Simulation summary

We ran PET-MAD-S 1.6 (machine-learned potential) on Ti7NbS8 (space group P-6m2) (remark: without LO-TO splitting) and found that its top optical phonon is 372 cm⁻¹. We ran HSE06 hybrid DFT on Ti3V2C3N2 (space group I4/mmm) and found that its energy of formation is -1.2 eV per atom. We ran DFT (PBEsol) on Li2InNiF8 (space group Cmmm) (remark: doubtful) and found that its hole mass (harmonic mean over directions) is 4.802 m_e. We ran PET-OMat-S (machine-learned potential) on Fe4IrPdSi2 (space group P-4m2) and found that its lowest optical phonon at the zone centre (negative if imaginary) is 82.24 cm⁻¹. When Hg2Zn3SSe4 (space group R3m) is calculated with HSE06 hybrid DFT, the lattice constant a is 4.121 Å, the lattice constant c is 50.79 Å, the density is 6.304 g/cm³ and the mean distance to the nearest neighbour is 2.485 Å. When Mg6TiO8 (space group Fm-3m) (+2% uniaxial strain along [001], other dimensions held) is calculated with rigid-ion Morse (force field), the energy relative to the unstrained cell is 2.730 meV/atom and the uniaxial stress, positive in tension is 4.069 GPa. When Ba3CaPb2O9 (space group P-3m1) is calculated with r2SCAN meta-GGA, the volume is 16 Å³ per atom. When HfTaNbWC4 (space group Cm) is calculated with r2SCAN meta-GGA, the lattice constant a is 10.50 Å, the lattice constant b is 3.165 Å, the lattice constant c is 5.486 Å, the density is 12.66 g/cm³, the mean distance to the nearest neighbour is 2.211 Å and the β of the conventional cell is 100.1 °.